{"formula": "Sc4Pd2PtAu", "sg": "#166", "xc": "DFT (r2SCAN)", "Sc 3d PDOS at EF (states/eV/Sc atom)": 0.58, "Pd 4d PDOS at EF (states/eV/Pd atom)": 0.19, "Pt 5d PDOS at EF (states/eV/Pt atom)": 0.14, "Au 5d PDOS at EF (states/eV/Au atom)": 0.087}
{"formula": "MnPd3Pt4", "sg": "#12", "xc": "DFT (r2SCAN)", "Mn 3d PDOS at EF (states/eV/Mn atom)": 0.18, "Pd 4d PDOS at EF (states/eV/Pd atom)": 1.58, "Pt 5d PDOS at EF (states/eV/Pt atom)": 1.35}